Simulation summary

Formula	System	Theory	Remark	Lower end of the Si–Si bond-length range [Å]	Longest Si–Si bond length [Å]	Bond length between surface Si and adsorbate B [Å]
bare Si(100), with buckled dimers (p(2×2))	surface Si atom (bonded to 3 Si, and to B of the adsorbate; 0.3 Å below the adsorbate-free surface's top heavy atom) beside reacted BCl3 (split into BCl2 (on Si) and Cl (on Si)), coverage 0.85 per nm²	r²SCAN+rVV10	other products may be lower	2.35	2.42	2.00